WCoSi in Amm2, +0.8% uniaxial deformation along [010] by PET-OMAD-S (machine-learned potential) -> strain energy per atom 0.814 meV atom⁻¹, axial stress under uniaxial loading (tensile positive) 2.677 GPa
Fe7Co4Ni3 in P4mm, +1.5% shear strain between [110] and [001] by EAM (force field) -> strain energy per atom 0.951 meV atom⁻¹, shearing stress 1.771 GPa
Ag4Cu5Sn2Sb in Cm, -1.5% (001) biaxial strain by PET-MAD-S 1.6 (machine-learned potential) (remark: doubtful: it relaxed to a cell whose proportions differ from the given one's by over 8%) -> strain energy per atom 1.486 meV atom⁻¹, mean in-plane stress σ∥ (positive = tensile) -0.970 GPa
natrite (disodium carbonate), under biaxial strain of +1.5% in the (001) plane, other dimensions fixed by PET-OMat-S+D3(BJ) (machine-learned potential) -> strain energy per atom 2.314 meV atom⁻¹, mean in-plane stress σ∥ (positive = tensile) 2.085 GPa
hafnium(IV) silicate in Fmmm, -2.4% uniaxial deformation along [010] by MACE-MPA-0 (machine-learned potential) -> strain energy per atom 2.139 meV atom⁻¹, axial stress under uniaxial loading (tensile positive) -1.151 GPa
GeSi2O6 in C2, +2% biaxial strain in the (001) plane by rigid-ion Morse (force field) -> strain energy per atom 2.423 meV atom⁻¹, mean in-plane stress σ∥ (positive = tensile) 1.377 GPa
TaNbO4 in P21/c, +2.4% biaxial strain in the (100) plane by SevenNet-l3i5 (machine-learned potential) -> strain energy per atom 13.76 meV atom⁻¹, mean in-plane stress σ∥ (positive = tensile) 7.614 GPa
Y3C2Br in P-3m1, under biaxial strain of +1.5% in the (0001) plane, other dimensions fixed by PBEsol -> strain energy per atom 5.489 meV atom⁻¹, mean in-plane stress σ∥ (positive = tensile) 3.517 GPa
24R-SiC in R3m, -2.4% biaxial strain in the (0001) plane by MACE-MPA-0 (machine-learned potential) -> strain energy per atom 22.39 meV atom⁻¹, mean in-plane stress σ∥ (positive = tensile) -14.73 GPa
SnGe in R-3m, +3% biaxial strain in the (0001) plane, other dimensions held by LDA -> strain energy per atom 19.68 meV atom⁻¹, mean in-plane stress σ∥ (positive = tensile) 3.511 GPa
TiNbGe2Si2 in C2, under biaxial strain of +1.6% in the (100) plane, other dimensions fixed by PET-MAD-S 1.6 (machine-learned potential) -> strain energy per atom 8.256 meV atom⁻¹, mean in-plane stress σ∥ (positive = tensile) 5.296 GPa
RhCo4Ni in P3m1, +2.25% uniaxial strain along [1-100], other dimensions held by PET-OMat-S (machine-learned potential) -> strain energy per atom 6.245 meV atom⁻¹, axial stress under uniaxial loading (tensile positive) 7.507 GPa
Zr2CN in R-3m, +1.5% (0001) biaxial strain by SevenNet-0 (machine-learned potential) -> strain energy per atom 6.952 meV atom⁻¹, mean in-plane stress σ∥ (positive = tensile) 5.738 GPa
Mg2SnGeO6 in Cm, -0.5% biaxial strain in the (100) plane by rigid-ion Morse (force field) -> strain energy per atom 0.379 meV atom⁻¹, mean in-plane stress σ∥ (positive = tensile) -1.013 GPa
Co2Al5 in P63/mmc, +1.5% (0001) biaxial strain by PET-OMAD-S (machine-learned potential) -> strain energy per atom 4.827 meV atom⁻¹, mean in-plane stress σ∥ (positive = tensile) 3.727 GPa
calcium metastannate in R-3, -0.5% uniaxial deformation along [0001] by rigid-ion Morse (force field) -> strain energy per atom 0.147 meV atom⁻¹, axial stress under uniaxial loading (tensile positive) -0.732 GPa